Calculated properties

RPBE run on TaWC2 [Fd-3m] (remark: doubtful) finished: density of states within about 0.4 eV of the Fermi level = 0.400 states/eV per atom
LDA run on CaZrIr6Si4 [P6/mmm], at 9 GPa finished: density of states within about 0.4 eV of the Fermi level = 0.344 states/eV per atom
PBEsol run on InLi7O4 [Pmmm, No. 47] finished: density of states within about 0.4 eV of the Fermi level = 0.231 states/eV per atom
optB88-vdW run on GaB5N5P [P3m1] finished: density of states within about 0.4 eV of the Fermi level = 0.211 states/eV per atom
LDA run on Sn4Si4C5Ge3 [P3m1], -1.2% biaxial strain in the (0001) plane finished: density of states within about 0.4 eV of the Fermi level = 0.152 states/eV per atom
r2SCAN run on Li2Pd3SN8 [R-3m] finished: density of states within about 0.4 eV of the Fermi level = 0.567 states/eV per atom
PBEsol run on FePt3Ni2 [P2/m, No. 10] finished: density of states within about 0.4 eV of the Fermi level = 1.223 states/eV per atom, spin polarisation near the Fermi level = -31.15 %, largest spin moment on one atom = 2.911 μB
PBE+D3(BJ) run on TaW3S7Se [P3m1] finished: density of states within about 0.4 eV of the Fermi level = 0.177 states/eV per atom
PBE run on FePt3 [P4/mmm, No. 123] finished: density of states within about 0.4 eV of the Fermi level = 0.925 states/eV per atom, largest spin moment on one atom = 3.302 μB; vs experimental value: FePt3 (phase not stated): ordered moment = 3.3 μB (for Fe)
PBE run on Hf4ZrW3C8 [Cm, No. 8], (001)-plane biaxial strain: +1.2% finished: density of states within about 0.4 eV of the Fermi level = 0.262 states/eV per atom
PBE run on RbFe2S3 [Cmcm, No. 63], +1.6% [100] uniaxial strain, lateral dimensions fixed finished: density of states within about 0.4 eV of the Fermi level = 0.629 states/eV per atom, spin polarisation near the Fermi level = -10.29 %, largest spin moment on one atom = 0.376 μB, energy relative to the unstrained cell = 0.275 meV/atom, uniaxial stress, positive in tension = 0.416 GPa
r2SCAN run on MnFe2Pt2Pd7 [Pmm2, No. 25] finished: density of states within about 0.4 eV of the Fermi level = 0.639 states/eV per atom, spin polarisation near the Fermi level = -29.52 %, largest spin moment on one atom = 4.120 μB
PBE run on Fe5NiO8 [R-3m], +0.5% biaxial strain in the (0001) plane (remark: not the ground state; doubtful) finished: density of states within about 0.4 eV of the Fermi level = 1.101 states/eV per atom, energy relative to the unstrained cell = 4.547 meV/atom
PBE run on Cu2SnO4 [Fd-3m] finished: density of states within about 0.4 eV of the Fermi level = 0.878 states/eV per atom, largest spin moment on one atom = 0.002 μB
r2SCAN run on Y5Si3C [P63/mcm], +3.6% uniaxial strain along [1-100] (remark: doubtful: the average over energy may be far from the value at the Fermi level itself, and can even change the other way) finished: density of states within about 0.4 eV of the Fermi level = 0.501 states/eV per atom
LDA run on Al7CCl12 [R-3, No. 148], at a pressure of 8 GPa finished: density of states within about 0.4 eV of the Fermi level = 0.222 states/eV per atom
PBE run on MgRuSn4 [I4/mcm, No. 140], (001)-plane biaxial strain: -1.2% (remark: doubtful) finished: density of states within about 0.4 eV of the Fermi level = 0.251 states/eV per atom
LDA run on PtPb4 [Ccce, No. 68], cell parameters taken from PtSn4 (remark: doubtful) finished: density of states within about 0.4 eV of the Fermi level = 0.358 states/eV per atom
r2SCAN run on Ca3CdCu2O6 [P2/m] finished: density of states within about 0.4 eV of the Fermi level = 0.132 states/eV per atom
r2SCAN run on RuV2WO10 [Pmn2_1, No. 31], (001)-plane biaxial strain: +3% (remark: doubtful: the average over energy may be far from the value at the Fermi level itself, and can even change the other way) finished: density of states within about 0.4 eV of the Fermi level = 0.235 states/eV per atom
r2SCAN run on Ta2MoCo9 [R-3m, No. 166], +1.6% [0001] uniaxial strain, lateral dimensions fixed finished: density of states within about 0.4 eV of the Fermi level = 0.851 states/eV per atom
PBE run on Be12Ti [I4/mmm, No. 139] finished: density of states within about 0.4 eV of the Fermi level = 0.220 states/eV per atom
LDA run on WMoTa2S8 [P3m1, No. 156], (0001)-plane biaxial strain: -1% finished: density of states within about 0.4 eV of the Fermi level = 0.319 states/eV per atom
PBEsol run on Hf3Ti3Al6C10 [P-3m1, No. 164], cell parameters taken from Hf3V3Al6C10 finished: density of states within about 0.4 eV of the Fermi level = 0.119 states/eV per atom
PBE run on Hf2NbTi3C6 [C2/m, No. 12], (001)-plane biaxial strain: -1.2% finished: density of states within about 0.4 eV of the Fermi level = 0.210 states/eV per atom, energy relative to the unstrained cell = 6.604 meV/atom, mean in-plane stress, positive in tension = -7.447 GPa
PBE+SOC run on PbGe2 [P3m1, No. 156], cell parameters taken from SnGe2 finished: density of states within about 0.4 eV of the Fermi level = 0.204 states/eV per atom
PBEsol run on TaVCN [P31m], +0.75% uniaxial strain along [11-20] finished: density of states within about 0.4 eV of the Fermi level = 0.608 states/eV per atom, energy relative to the unstrained cell = 0.822 meV/atom, uniaxial stress, positive in tension = 3.665 GPa
LDA run on TaWSe4 [Pmmn, No. 59], +2% [001] uniaxial strain, lateral dimensions fixed (remark: doubtful) finished: density of states within about 0.4 eV of the Fermi level = 0.462 states/eV per atom
SCAN run on GeSi2C3 [C2/m] finished: density of states within about 0.4 eV of the Fermi level = 0.166 states/eV per atom
PW91+SOC run on Ti2Ta3Nb3C4 [P3m1, No. 156] (remark: doubtful) finished: density of states within about 0.4 eV of the Fermi level = 0.580 states/eV per atom
r2SCAN run on OsFe2Pt [P4/mmm, No. 123] finished: density of states within about 0.4 eV of the Fermi level = 0.650 states/eV per atom, largest spin moment on one atom = 3.002 μB
PBE run on W2MoTaS8 [P-6m2] finished: density of states within about 0.4 eV of the Fermi level = 0.172 states/eV per atom